First-principles data

GGA-PBEsol run on hydroxylated (101) face of α-cristobalite SiO2 with 4.9 OH nm⁻² present as single silanols, band of the O-C stretch of CH3 bonded to O (the higher in wavenumber of 2 such; one mode per cell) at the reacting site after the step O-Hf(OMe)3* → O-HfH(OMe)2* + H2C=O (earlier: Hf(OMe)4 monomer binds at O-H and loses OMe as MeOH), cell area 1.6 nm² (remark: another conformer than in r2SCAN+rVV10; the product may have lower forms) finished: average length of the stretching bonds = 1.416 Å
r²SCAN+rVV10 run on β-Si3N4(0001) with surface densities of 6.0 nm⁻² for NH2 and 6.0 nm⁻² for NH, band of the symmetric Si-N stretch of NH bonded to two Si (mixed with the rock of SiH3 bonded to N; skeletal bend at SiH3 bonded to N; one mode per cell) at the reacting site after the step N-H* + SiH3(NiPr2) → N-SiH3* + HNiPr2, cell area 1.5 nm² (remark: the product may have lower forms) finished: average length of the stretching bonds = 1.717 Å, bond-parallel Cartesian force constant k_∥ between the two bonded atoms = 20.7 eV/Å², share of the assigned vibration in the band = 33 %
GGA-PBEsol run on a-InGaZnO4 surface at a coverage of 6.9 OH/nm², band of the Zn-O stretch of O bonded to Ga, In and Zn (mixed with the In-O stretch of O bonded to Ga, In and Zn; skeletal bend at Ga bonded to five O; one mode per cell) at the reacting site after the step O-H* + ZnEt2 → O-ZnEt* + C2H6, cell area 1.2 nm² (remark: one small patch, and a learned potential made the glass; the product may have lower forms) finished: average length of the stretching bonds = 1.869 Å
r²SCAN+rVV10 run on Rh(111) with no preadsorbed species, band of the C-O stretch of CO bonded to three Rh (one mode per cell) at the reacting site after the step CoCp(CO)2 → Co(C5H5)(CO)* + CO*, cell area 1.0 nm² (remark: the product may have lower forms) finished: average length of the stretching bonds = 1.191 Å, bond-parallel Cartesian force constant k_∥ between the two bonded atoms = 73.4 eV/Å²
rev-vdW-DF2 run on bare Ru(0001), band of the C-O stretch of CO bonded to W (the lower in wavenumber of 2 such; 2 modes per cell) at the reacting site after the step W(CO)6 → W(CO)5* + CO*, 1.0 nm² cell (remark: the product may have lower forms) finished: average length of the stretching bonds = 1.154 Å
GGA-PBEsol run on hydroxyl-covered monoclinic ZrO2(-111) with 4.5 bridged OH groups per nm², band of the Hf-Cl stretch of Cl bonded to Hf (one mode per cell) at the reacting site before the step O-HfCl3* + H2O → O-HfCl2(OH)* + HCl (earlier: HfCl4 binds at O-H and loses Cl as HCl), cell area 1.3 nm² finished: average length of the stretching bonds = 2.380 Å
rev-vdW-DF2 run on Si(100)-p(2×2) (clean, buckled dimers), band of the antisymmetric C-H stretch of CH3 bonded to N (mixed with the C-H stretch of CH3 bonded to N; the lower in wavenumber of 2 such; 2 modes per cell) at the reacting site after the step HfCp(NMe2)3 → Hf(C5H5)(NMe2)2* + NMe2*, cell area 1.2 nm² (remark: the product may have lower forms) finished: average length of the stretching bonds = 1.109 Å
r²SCAN+rVV10 run on Ir(111) with no preadsorbed species, band of the antisymmetric Ir-N stretch of NH2 bonded to two Ir (2 modes per cell) at the reacting site after the step N2H4 → NH2* + NH2* (N2H4 dissociates at its N-N bond), cell area 1.0 nm² (remark: the product may have lower forms) finished: average length of the stretching bonds = 2.092 Å, bond-parallel Cartesian force constant k_∥ between the two bonded atoms = 8.3 eV/Å²
rev-vdW-DF2 run on a-HfO2 surface at a coverage of 6.7 OH/nm², band of the Hf-O stretch of O bonded to Hf and Mo (the lower in wavenumber of 2 such; one mode per cell) at the reacting site after the step O-H* + MoO2Cl2 → O-MoO2Cl* + HCl, cell area 1.2 nm² (remark: one small patch, and a learned potential made the glass; the product may have lower forms) finished: average length of the stretching bonds = 2.156 Å
r²SCAN+rVV10 run on W(110) bearing 0.5 ML O at threefold hollow sites in a (2×1) arrangement, band of the W-O stretch of O bonded to Hf and two W (one mode per cell) at the reacting site after the step HfCl4 → HfCl3* + Cl*, cell area 1.1 nm² (remark: the product may have lower forms) finished: average length of the stretching bonds = 2.148 Å, bond-parallel Cartesian force constant k_∥ between the two bonded atoms = 5.6 eV/Å²
rev-vdW-DF2 run on (10-10) surface of AlN with one OH group bonded to each outermost aluminum and one hydrogen atom to each outermost nitrogen, band of the Al-O stretch of OH bonded to Al (2 modes per cell) at the reacting site after the step O-H* + HfCl4 → O-HfCl3* + HCl, cell area 0.9 nm² (remark: the product may have lower forms) finished: average length of the stretching bonds = 1.738 Å
r²SCAN+rVV10 run on otherwise H-terminated Si0.25Ge0.75(001)-(2×1), band of the antisymmetric B-H stretch of BH2 bonded to two Si (one mode per cell) at the reacting site after the step B2H6(g) → BH3* + BH3(g) (at the two atoms of one dimer (bare Si and bare Si)), cell area 2.5 nm² (remark: the product may have lower forms) finished: average length of the stretching bonds = 1.199 Å, bond-parallel Cartesian force constant k_∥ between the two bonded atoms = 21.1 eV/Å²
rev-vdW-DF2 run on bare TiN(100), band of the antisymmetric Ti-N stretch of N bonded to Mo and five Ti (mixed with the N-Mo stretch of Mo bonded to Cl, N and two O; the higher in wavenumber of 2 such; one mode per cell) at the reacting site after the step MoO2Cl2 → MoO2Cl* + Cl*, 1.2 nm² cell (remark: the product may have lower forms) finished: average length of the stretching bonds = 2.111 Å